Crystal, Symmetry, System, Theory, Result
C15 NbCo2, "Fd-3m, cubic", -, LDA (VWN), D(E) averaged from about 0.2 eV below to about 0.2 eV above EF 1.579 states/eV per atom
Eu2BiSb2, Immm, -, PBEsol+SOC, D(E) averaged from about 0.2 eV below to about 0.2 eV above EF 1.921 states/eV per atom; maximum local spin moment 6.483 μ_B; maximum absolute m_orb over all atomic sites 0.395 μ_B
Mo3Cr, "Immm, orthorhombic", +2% biaxial strain in the (001) plane, r2SCAN meta-GGA, D(E) averaged from about 0.2 eV below to about 0.2 eV above EF 0.635 states/eV per atom; avg. Fermi velocity vF 6.241 10⁵ m/s; elastic strain energy 14.49 meV/atom; mean in-plane stress σ∥ (positive = tensile) 7.658 GPa
CoCu2In2, P3m1, at 16 GPa, r2SCAN meta-GGA, D(E) averaged from about 0.2 eV below to about 0.2 eV above EF 0.481 states/eV per atom; maximum local spin moment 1.348 μ_B
W5Ag, "Cmmm, orthorhombic", -, TPSS, D(E) averaged from about 0.2 eV below to about 0.2 eV above EF 0.880 states/eV per atom
Rh5Pb3, "Cmmm, orthorhombic", -, HSE06 hybrid DFT, D(E) averaged from about 0.2 eV below to about 0.2 eV above EF 0.424 states/eV per atom
Cu2In, Cmcm, -, MS-B86bl, D(E) averaged from about 0.2 eV below to about 0.2 eV above EF 0.277 states/eV per atom
Y4RuZn3, P4/mmm, on the lattice of Y4RuCu3, WC, D(E) averaged from about 0.2 eV below to about 0.2 eV above EF 0.862 states/eV per atom
Y2HfTi3Ir4, "C222, orthorhombic", +0.8% uniaxial strain along [100], DFT (PBEsol), D(E) averaged from about 0.2 eV below to about 0.2 eV above EF 0.966 states/eV per atom; elastic strain energy 0.475 meV/atom; axial stress under uniaxial loading (tensile positive) 1.042 GPa
Mg3Ga, "Pm-3m, cubic", -, HSE06 hybrid DFT, D(E) averaged from about 0.2 eV below to about 0.2 eV above EF 0.316 states/eV per atom; avg. Fermi velocity vF 12.03 10⁵ m/s
V2Ni2PtPd, "Pmm2, orthorhombic", -, HSE06 hybrid DFT, D(E) averaged from about 0.2 eV below to about 0.2 eV above EF 0.583 states/eV per atom
YFeO3 (yttrium orthoferrite), "R-3c, rhombohedral", -, vdW-DF-C09, D(E) averaged from about 0.2 eV below to about 0.2 eV above EF 0.746 states/eV per atom; spin polarization near EF -56.18 %; maximum local spin moment 2.962 μ_B
BaSbAs, "P3m1, trigonal", -, HSE06 hybrid DFT, D(E) averaged from about 0.2 eV below to about 0.2 eV above EF 0.163 states/eV per atom
Tl2MoCl6, "Fm-3m, cubic", -, DFT-LDA, D(E) averaged from about 0.2 eV below to about 0.2 eV above EF 0.611 states/eV per atom; spin polarization near EF 99.97 %; maximum local spin moment 1.511 μ_B
LaPt4Zn2, "I4/mmm, tetragonal", on the lattice of LaNi4Zn2, r2SCAN meta-GGA, D(E) averaged from about 0.2 eV below to about 0.2 eV above EF 0.412 states/eV per atom
InAl2PSb2, "P3m1, trigonal", -, DFT-LDA, D(E) averaged from about 0.2 eV below to about 0.2 eV above EF 0.047 states/eV per atom